When the reaction MoOF4 → MoOF3* + F* at a full inhibitor layer of acetic acid (bound by AcOH + NH2* → C2H3O2* + NH3; 4.3 per nm²) on amorphous Si3N4 with 4.3 NH2 and 4.3 NH per nm² (1.16 nm² cell) is calculated with r2SCAN+rVV10 (remark: not checked against measurements; its edge-sharing tetrahedra may be unusually reactive; one patch of a glass that a learned potential made; other bonds change too; the slab has a lower form), the reaction energy (from the separated reactants to the adsorbed products) is -1.49 eV.
When TiH(NH)F/TiN(100) with mixed N/Ti termination is calculated with optB88-vdW//rev-vdW-DF2 (remark: the same calculation in rev-vdW-DF2 missed its lab check), the formation energy (against Ti(s), HF(g), NH3(g) and H2(g)) is -3.44 eV.
When dissociative electron attachment to gas-phase VBr producing V⁻ and Br is calculated with B2GP-PLYP-D3(BJ)//ωB97X-D3(BJ) (remark: not checked against measurements; includes a large, rough spin-orbit shift), the thermochemical threshold energy at 0 K is 3.26 eV.
We ran r2SCAN+rVV10//rev-vdW-DF2 on the reaction Ru(cymene)(chd)* → Ru(cymene)* + chd* on Ru(0001) (chd: 1,3-cyclohexadiene, cymene: p-cymene) (remark: this method puts whole depositions too far uphill) and found that its reaction energy (each species adsorbed separately) is -2.63 eV.
We ran PBE0-D3(BJ)//ωB97X-D3(BJ) on the gas-phase ion-pair formation e⁻ + Mg(OH)(OEt) → Mg(OH)⁻ + OEt⁺ (rearranged) + e⁻ (remark: not checked against measurements) and found that its thermochemical threshold energy at 0 K is 9.04 eV.
When Zr(OiPr)4 adsorbed on α-cristobalite SiO2(101) with 4.9 single silanols per nm² (coverage 0.61 per nm², reacted: ZrC12H29O4 (with H from the surface, on O)) is calculated with rev-vdW-DF2//r2SCAN+rVV10 (remark: the same calculation in r2SCAN+rVV10 missed its lab check; counts from the monomer, though the vapour can be largely dimers; other products may be lower), the reactive adsorption energy from the gas (negative if exothermic) is -1.78 eV.
When an Ga3≡N• dangling bond near the Al2O3/Al0.25Ga0.75N(0001) interface (defect 1.2 Å deep in Al0.25Ga0.75N from Al2O3/Al0.25Ga0.75N interface 2, (000-1) N face, EF − EV = 0 in Al0.25Ga0.75N, vs. molecular H2) is calculated with hybrid DFT (HSE06) (remark: one site in one model; not checked against measurements), the formation energy from the H-passivated site (charge 0) is 2.55 eV and the formation energy from the H-passivated site (charge -1) is 4.08 eV.
When a single-atom Se adsorbate on free-standing penta-PdSe2 monolayer is calculated with r2SCAN+rVV10 (remark: depends on the cell's size; not checked against measurements), the binding energy of the free neutral atom to the sheet (positive if bound) is 2.00 eV.
We ran r2SCAN ΔSCF on HSE06 geometries on an O atom (bonded to 2 Si at 1.61 Å with an angle of 145°; 3.5 Å from the defect's centre; 5.0 Å into the amorphous SiO2 from the interface) at an O vacancy (charge 0; 3.4 Å into the amorphous SiO2 from the interface) in a stack of Si(110)–SiO2 interface (remark: atoms' shifts narrowly missed their lab check; one small model of the interface) and found that its core-level O 1s binding-energy shift (relative to the same atom without the defect) is -0.11 eV.
We ran HSE06 on r2SCAN geometries on 1/2[1-10](111) slip in cubic ZnS (zinc monosulfide) (F-43m) (on the shuffle plane, hole density nh = 2×10²⁰ /cm³ (free carriers)) (remark: not checked against measurements) and found that its unstable stacking fault energy (also relaxed sideways) is 834 mJ/m².
When gaseous GaMe2Ph⁻ (doublet, anion of: dimethyl(phenyl)gallium) is calculated with ωB97X-D3(BJ), the zero-point energy is 4.365 eV.
We ran HSE06-D3//r2SCAN+rVV10 on SiF2 on H-terminated Si0.5Ge0.5(100)-(2×1), with one H per dimer atom (coverage 0.82 per nm², reacted: its Si on 1 Ge and 1 Si, inserted into a surface bond, and in the surface 1 Ge-Si bond opened) (remark: not checked against measurements; one random arrangement of the alloy; other products may be lower) and found that its reactive adsorption energy from the gas (negative if exothermic) is -2.01 eV.
When a surface Mo atom (bonded to H and 10 Mo; level with the adsorbate-free surface's top heavy atom; one of 2 alike) beside reacted H2O (split into OH (on Mo) and H (on Mo)) on bare Mo(110) (coverage 0.89 per nm²) is calculated with r2SCAN on r2SCAN+rVV10 geometries (remark: other products may be lower), the Bader charge of Mo (ground state) is 0.09 e, the Bader charge of Mo (with the core hole, counting its charge) is -0.34 e and the range of the initial-state Mo 3d5/2 shifts over the like atoms (highest less lowest) is 0.08 eV.
We ran DFT (r2SCAN) on an O atom (bonded to 1 In and 2 Ga; 3.01 Å from the defect) at an O vacancy holding one H (charge -1; as H on metal; the missing O was bonded to 1 In, 1 Ga and 2 Zn; nearest metals Ga at 1.9 Å, Zn at 2.4 Å, Zn at 2.5 Å, In at 2.9 Å and Ga at 3.4 Å) in a-InGaZnO4 model prepared by cooling at 270 K/ps (remark: such values missed their lab check; a learned potential made the glass; it may ionize in a larger cell; metals trap two of the electrons, and in HSE06 such forms are almost never as stable as charge +1) and found that its quadrupole coupling C_Q of ¹⁷O is 5.00 MHz and its field-gradient asymmetry η is 0.53.
We ran r2SCAN molecular dynamics on one impact of a neutral 8 eV He atom on bare W(100) slab (incidence along the surface normal, impact parameter 1.27 Å with respect to first-layer W and 1.01 Å with respect to W at 1.5 Å depth, surface temperature 0 K, depth counted downward from the top host atom) (remark: one trajectory, not a mean) and found that its gain in potential energy (at 97.7 fs) is 0.26 eV.
We ran r2SCAN+rVV10 on the band of the Si-Si stretch of SiH2 bonded to two Si (mixed with the Si-Si stretch of SiH3 bonded to Si; motion of the slab's own bonds; one mode per cell) at the reacting site after the step Si2H6(g) → Si2H5* + H* (at two bonded surface atoms (bare Si and bare Si)) on otherwise hydrogen-terminated Si(110) surface (1.3 nm² supercell) (remark: the product may have lower forms) and found that its mean length of the stretching bonds is 2.361 Å, its Cartesian force constant between the bond's two atoms (along the bond) is 7.9 eV/Å² and its share of the named motion in the band is 42 %.
When the 108 O atoms in a-InGaO (In:Ga = 2:1) (quenched structure 2, no defects) is calculated with DFT (r2SCAN) (remark: not checked against measurements; a learned potential made the glass), the mean initial-state O 1s binding-energy shift (of the 22 bonded to 2 In and 1 Ga, relative to the mean of all) is -0.16 eV, the mean initial-state O 1s binding-energy shift (of the 15 bonded to 2 In and 2 Ga, relative to the mean of all) is 0.16 eV, the mean initial-state O 1s binding-energy shift (of the 11 bonded to 3 In, relative to the mean of all) is -0.29 eV, the mean initial-state O 1s binding-energy shift (of the 33 bonded to 3 In and 1 Ga, relative to the mean of all) is 0.17 eV, the mean initial-state O 1s binding-energy shift (of the 12 bonded to 4 In, relative to the mean of all) is -0.03 eV and the mean initial-state O 1s binding-energy shift (of the 11 bonded to 1 In and 2 Ga, relative to the mean of all) is -0.05 eV.
When the band of the O-H stretch of OH bonded to Hf (one mode per cell) at the reacting site after the step Mo(CO)6 → Mo(CO)5* + CO on hydroxylated (-111)-oriented monoclinic HfO2 surface with 2.3 × 10¹⁴ terminal and 2.3 × 10¹⁴ bridging OH per cm² (1.3 nm² supercell) is calculated with r2SCAN+rVV10 (remark: such values missed their lab check in r2SCAN+rVV10; the product may have lower forms), the harmonic wavenumber is 3805 cm-1, the anharmonic wavenumber (Morse estimate) is 3619 cm-1 and the harmonic wavenumber with D in place of H is 2769 cm-1.
We ran harmonic transition-state theory on r2SCAN+rVV10//rev-vdW-DF2 on the reaction CH3C(CH2)OH* → CH3C(CH)OH* + H* on Si-terminated MnP-type RhSi(011) (axes b < a < c) (remark: the same calculation in rev-vdW-DF2 missed its lab check on barriers) and found that its log10 of the forward rate constant in s⁻¹ (200 °C) is 6.6, its log10 of the forward rate constant in s⁻¹ (300 °C) is 7.8, its log10 of the forward rate constant in s⁻¹ (400 °C) is 8.6, its log10 of the backward rate constant in s⁻¹ (300 °C, per site at unit coverages) is 7.2 and its log10 of the reaction probability per collision from the gas (300 °C) is 0.0.
When a Ge dangling bond back-bonded to three O atoms near the GeO2/Ge(001) interface (3.7 Å into the amorphous GeO2 from interface 2, total charge 0, reaction: Ge-H + H′2 → Ge-H′ + HH′) is calculated with HISS + transition-state theory with a kT/h prefactor (remark: one path at one site in one model; not checked against measurements), the log10 of the zero-point-corrected forward rate per second (at 125 °C) is -30.7 and the log10 of the zero-point-corrected forward rate per second (at 400 °C) is -12.7.
When the 180° domain wall on (11-20) in wurtzite Al0.583Mg0.208Zr0.208N (the armchair inversion boundary, one random arrangement of 240 sites) is calculated with PBEsol on r2SCAN+rVV10 geometries (remark: not checked against measurements), the wall energy is 204 mJ/m² and the mean barrier for the wall to move one step, held flat is 141 mJ/m².
We ran hybrid DFT (HSE06) on a vacant N site near the interface of Si3N4 on both polar faces of Al0.25Ga0.75N (depth 5.3 Å in a-Si3N4 from interface 2 with the N face (000-1) of Al0.25Ga0.75N, site with 3 Si neighbours, EF = EV(Al0.25Ga0.75N), referenced to isolated N2 molecules) (remark: one site in one model; includes a wider rearrangement of the stack; not converged with the cell's size; not checked against measurements) and found that its formation energy (charge +3) is -5.63 eV.
We ran rev-vdW-DF2//r2SCAN+rVV10 on the reaction [C4H9S]* + AlCl3 → Cl* + [C4H9S]AlCl2* at a full inhibitor layer of butanethiol (bound by BuSH → C4H9S* + ½ H2; 6.1 per nm²), less one molecule per cell, on bare copper(111) (1.48 nm² surface unit cell) (remark: not checked against measurements; the top may be a constrained point on the way into the layer) and found that its transition-state energy (relative to the separated reactants) is -0.14 eV.
We ran r2SCAN+rVV10 on a short-circuited Ru(0001)/HfO2(001)/Ru(0001) capacitor with a polar Pca2_1 film (8 cation monolayers, misfit taken up by straining the hcp Ru, atomically abrupt interfaces, no domain walls, polarization referred to the cubic fluorite structure) (remark: not checked against measurements; the electrode is strained by up to 6.4%) and found that its out-of-plane zero-field polarization of the structure in the film's middle (counted from cubic fluorite) is 58.4 μC/cm², its electric displacement field in the film's middle is 59.0 μC/cm² and its out-of-plane strain in the film's middle (relative to the bulk at the same in-plane lattice) is -0.2 %.